According to DFT-PBEsol, AlMg₂NaSe₃S (Cm) has an average bond length from S to its 4 closest atoms of 2.478 angstrom and an average bond length from Se to its 4 closest atoms of 2.593 angstrom.

At the DFT-PBEsol level, the (110) surface of Mn3Fe4 (C2/m) (7.6 Å film) shows an electronic density of states near the Fermi level (within about 0.2 eV) of 1.463 states/eV per atom, a degree of spin polarisation around EF of 27.37 % and a largest on-site spin moment of 2.410 Bohr magnetons.

According to DFT-HSE06, a neutral vacant Sc site (Va_Sc) in TaSc₂Ba₃O₉ (P3̄m1) (30-atom cell, μi = μi(pure element)) (remark: doubtful: it includes the strain energy of another functional's geometry) has a formation energy E_f of 17.0 eV.

At the r²SCAN+D3(BJ)-ATM level, the (110) surface of Ba3Mg4La (P4/mmm) (11.7 Å film) shows an electronic density of states near the Fermi level (within about 0.2 eV) of 1.100 states/eV per atom.

At the DFT-PBEsol level, the (110) face of RuEu₂H₆ (Fm3̄m) (slab thickness = 5.2 Å) shows a slab thickness between the outermost nuclei of 4.635 angstrom and a min. internuclear distance of 1.698 angstrom.

According to DFT-PBEsol, the (112̄0) face of RuLaSbO₆ (P312) (slab thickness = 10.5 Å) has a conduction band minimum below the vacuum level of 4.9 eV.

According to DFT-r2SCAN, a neutral vacant Ga site (Va_Ga) (site 1 of 5) in Ga₇Ca₂Ge (P4̄m2) (supercell size: 30 atoms) has an electronic density of states near the Fermi level (within about 0.4 eV) of 0.266 states/eV per atom.

According to DFT-r2SCAN, LaN₂ (I4/mmm) has a ΔEf of -1.0 eV/atom.

At the N12 level, a two-dimensional crystal of PtHf₃Se₈ (C2/m) (2L) shows a valence band maximum below the vacuum level of 5.1 eV.

According to r²SCAN+SOC, Al₅N₄As (Cm) has an electronic density of states near the Fermi level (within about 0.4 eV) of 0.093 states/eV per atom.

According to DFT-PBEsol, Ti3Ni4 (R-3) has an electronic density of states near the Fermi level (within about 0.4 eV) of 0.882 states/eV per atom.

At the r²SCAN+SOC level, SnInAg (R3m) shows an electronic density of states near the Fermi level (within about 0.2 eV) of 0.406 states/eV per atom and a mean carrier speed at the Fermi energy of 10.12 10⁵ m/s.

According to DFT-HSE06, the (110) face of Zn₂AuZr (F4̄3m) (slab thickness = 11.4 Å) (remark: doubtful: it includes the strain energy of another functional's geometry) has a specific surface energy of 1.2 J/m².

According to DFT-r2SCAN, a Si-for-Ga substitution (Si_Ga) in Ga₃La (P6₃/mmc) (substitution level 1/18) has a ΔE_sub of 0.3 eV.

At the HISS level, the (100) face of Cu₃Ni (I4/mmm) (slab thickness = 5.3 Å) shows a work function φ of 4.4 eV.

At the DFT-PBEsol level, BaAs3 (C2/m) shows an electronic density of states near the Fermi level (within about 0.4 eV) of 0.157 states/eV per atom.

According to DFT-PBEsol, a Pb-for-Ti substitution (Pb_Ti) in gamma-CuTi-type AgTi (substitution level 1/16) has an electronic density of states near the Fermi level (within about 0.4 eV) of 0.605 states/eV per atom.

At the DFT-HSE06 level, the (100) face of HgGeSe (P2₁/m) (slab thickness = 3.9 Å) shows a valence band maximum below the vacuum level of 5.1 eV.

At the SCAN+rVV10 level, a S-for-O substitution (S_O) (1-fold site) in Sn₃PO₄F₃ (P1) (substitution level 1/12) (remark: doubtful: it includes the strain energy of another functional's geometry) shows a ΔE_sub of 3.3 eV.

At the optPBE-vdW level, RuB₂ (Pmmn) shows an electronic density of states near the Fermi level (within about 0.4 eV) of 0.267 states/eV per atom.

At the AM05+U level, a Mn-for-Sn substitution (Mn_Sn) in Sn₆SiO₈ (F4̄3m) (doped with 8.33% manganese) shows a net spin magnetic moment per cell of 5.002 Bohr magnetons and a largest on-site spin moment of 4.581 Bohr magnetons.

At the DFT-HSE06 level, the (112̄0) face of AlTi₄SiC₂ (P6̄m2) (slab thickness = 7.6 Å) shows a calculated band gap of 0.0 eV.

According to HSE12, a Si-for-Ga substitution (Si_Ga) (8-fold site) in Ga₃Co₄Mg (R3̄m) (substitution level 1/12) has an electronic density of states near the Fermi level (within about 0.4 eV) of 0.132 states/eV per atom.

At the r²SCAN+D3(BJ) level, neutral Ga on the In site (Ga_In) (site 1 of 4) in Ga₄In₄Se₇Te (Pm) (supercell size: 32 atoms) shows a calculated widest DOS gap near the Fermi level EF of 0.915 eV and a calculated occupied-unoccupied gap of 0.915 eV.